formula  case  method  remark  E_seg relative to a substitutional site in bulk W (negative if bound) [eV]
Cl at the Σ17 (530)[001] symmetric tilt boundary in bcc W  substituting for W 1.4 Å from the boundary plane, one solute atom per 0.88 nm²  r2SCAN  this method missed its lab check; the solute relaxes over 1 Å off that site  -2.37